First-principles data

Within r2SCAN, the 193Ir nuclear gamma resonance (NGR) spectrum of CoRu4Ir4 (I4/mmm, tetragonal) is found to have a quadrupole splitting (Ir) of 0.63 mm/s, a field gradient Vzz (Ir) of 3.96 ×10²¹ V/m² and a field gradient's asymmetry (Ir) of 0.39.